Simulation summary

| compound | case | theory | remark | adsorption energy per H₂O relative to the bare film (negative if favorable) [eV] |
|---|---|---|---|---|
| free-standing ZrO₂ slab (parent phase: polar orthorhombic Pca21, orientation: (011), cation layers: 8) | bulk P along [001], H₂O surface density of 1 per 38 Å² on each of the two faces | r2SCAN+rVV10 | this method missed its lab check; includes the effect of the field from its faces' net charge; the bare film is only metastable; it may have no barrier to the lower form; only metastable | -1.953 |